Computed values

According to r²SCAN on HSE06 geometries, a lanthanum–lanthanum defect pair (LaZr–LaZr) in monoclinic ZrO<sub>2</sub> (charge -1, spin 1/2, about C1 symmetry, nucleus: Zr with 7 O at 2.07 to 2.20 Å, 2.18 Å from the atom with the most spin) (remark: this charge is never the stable one; the isotropic part lacks core polarization; in a test radical the isotropic part was over 25% off the all-electron value) has a ⁹¹Zr dipolar hyperfine term T (A∥ = a<sub>iso</sub> + 2T) of -0.57 MHz.